First-principles data

Task: estimate the r2SCAN result for hexagonal Zr2CdC in #194.
Answer: K_0 112 GPa